With r2SCAN meta-GGA, we obtain for Ti2IrPdSi4 (Pm) (-0.75% uniaxial strain along [010]) a volume of 15 Å³ per atom.
With SCAN, we obtain for MnFeCoNi9 (P4mm) a volume of 11 Å³ per atom.
Calculations on KYHf2O6 (Amm2) with RPBE yield a volume of 14 Å³ per atom.
With PET-MAD-S 1.6 (machine-learned potential), we obtain for Zr2NiZnGe2 (Immm) (-2.4% biaxial strain in the (010) plane) a volume of 16 Å³ per atom.